First-principles data

At the RPBE//rev-vdW-DF2 level, adsorbed CH3OH → adsorbed CH3O + adsorbed H on Ru(0001) bearing 3.1 Me-amd ligands per nm² (1.59 nm² cell, Me-amd: N,N'-dimethylacetamidinate) (remark: it binds differently on the clean surface; the clean surface's cell may differ in width) shows an energy of the transition state less that on the clean surface, both relative to the gas of 1.13 eV.